{"compound": "Ag3SBr3Cl", "space_group": "C2, no. 5", "method": "r²SCAN+rVV10", "atomic volume [Å3/atom]": 24}
{"compound": "LiPd", "space_group": "R-3m, no. 166", "system": "wavelength: 633, thickness: 10", "method": "DFT-r2SCAN", "C*ab": 3, "solar absorptance αs (flat surface) [%]": 37, "light transmittance τv of a layer of thickness 10 nm under daylight illumination [%]": 47, "energy width of the hyperbolic regime [eV]": 1.34, "difference in %R between polarizations (λ = 633 nm) [points]": 43}
{"compound": "In2O2IBr", "space_group": "Pmm2, no. 25", "method": "r²SCAN+rVV10", "calculated Kane parameter Ep for the transition across the lowest direct bandgap [eV]": 0.73, "calculated optical absorption edge minus bandgap [eV]": 0.66}
{"compound": "Ca2ZnGe3", "space_group": "P63/mmc, no. 194", "method": "DFT-r2SCAN", "total magnetic moment per atom [μB per atom]": 0.0}
{"compound": "NaSrSb", "space_group": "Pnma, no. 62", "method": "DFT-HSE06", "calculated lowest direct bandgap [eV]": 1.75, "crystallographic density Dx [g/cm3]": 4.02, "energy above the convex hull of competing phases [meV atom⁻¹]": 7}
{"compound": "Sr2TaReO6", "space_group": "Fm-3m, no. 225", "method": "DFT-PBEsol", "atomic volume [Å3/atom]": 13}
{"compound": "orthorhombic InS", "method": "DFT-r2SCAN", "CBM effective mass [m_e]": 0.27, "lab value": "electron mass = 0.4 m_e (orthorhombic)"}
{"compound": "CaInF3", "space_group": "R3m, no. 160", "method": "r²SCAN, of the electrons alone, at long wavelengths", "n": 1.753, "birefringence magnitude": 0.019}
{"compound": "CaMoB4", "space_group": "P6/mmm, no. 191", "system": "wavelength: 800, thickness: 10", "method": "DFT-PBEsol", "C*ab": 4, "solar absorptance αs (flat surface) [%]": 45, "light transmittance τv of a layer of thickness 10 nm under daylight illumination [%]": 33, "energy width of the hyperbolic regime [eV]": 0.00, "difference in %R between polarizations (λ = 800 nm) [points]": 7}
{"compound": "Hg2InSe3I", "space_group": "P21, no. 4", "method": "DFT-r2SCAN", "ε∞ (r2SCAN)": 7.76}
{"compound": "Rb3BiBr6", "space_group": "P42/m, no. 84", "method": "DFT-HSE06", "calculated lowest direct bandgap [eV]": 4.32}
{"compound": "La2MgSn2", "space_group": "P4/mbm", "method": "DFT-r2SCAN", "total magnetic moment per atom [μB per atom]": 0.0}